Task: estimate the r²SCAN result for CuPd2Sn (Fm-3m, No. 225).
Answer: a-axis length 6.275 Å, ρ 10.62 g/cm³, mean nearest-neighbour (NN) spacing 2.717 Å and average bond length from Pd to its 8 closest atoms 2.717 Å
When CuPd2Sn (cabriite, Pmmm) is measured, the density is 11.1 g/cm³ (directly measured, natural mineral).

Q: What does r²SCAN give for a sulfur atom occupying an oxygen lattice site (next to 4 V) in O7Si2V2 (Fd-3m, No. 227) (1/28 substitution)?
A: The a-axis length is 9.258 Å, the mean dopant–neighbour distance over the 4 closest atoms is 2.238 Å and the relative change in volume per atom is 4.750 %.

Q: What does HSE give for HfO8Si2Sn (Cmmm, No. 65)?
A: The a-axis length is 6.301 Å, the b-axis length is 6.461 Å and the unit-cell parameter c is 5.871 Å.

Task: estimate the r²SCAN result for Se substituting for C in Ag2CO3 (P21/m) (25% Se).
Answer: a-axis length 3.462 Å, b-axis length 9.847 Å, unit-cell parameter c 4.688 Å, mean dopant–neighbour distance over the 3 closest atoms 1.711 Å and relative change in volume per atom 6.370 %

Q: What does r²SCAN give for Ag substituting for Pb in SrYPb6 (Fm-3m) (1 in 24)?
A: The a-axis length is 9.811 Å, the mean dopant–neighbour distance over the 12 closest atoms is 3.412 Å and the relative change in volume per atom is -1.286 %.

Task: estimate the r²SCAN result for a gallium atom occupying a cadmium lattice site (site 3 of 5) in Cd5Hg2S6Se (Imm2, No. 44) (1/10 substitution).
Answer: a-axis length 4.191 Å, b-axis length 4.201 Å, unit-cell parameter c 41.24 Å, mean dopant–neighbour distance over the 4 closest atoms 2.348 Å and relative change in volume per atom -0.429 %

Q: What does HSE give for a tellurium atom occupying a calcium lattice site in calcium orthostannate (Pbam, No. 55) (1/8 substitution)?
A: The a-axis length is 5.796 Å, the b-axis length is 9.870 Å, the unit-cell parameter c is 3.269 Å and the relative change in volume per atom is 2.634 %.

Q: What does r²SCAN give for potassium trifluorostannate(II) (P2_1/m, No. 11)?
A: The a-axis length is 4.311 Å, the b-axis length is 5.903 Å and the unit-cell parameter c is 7.740 Å.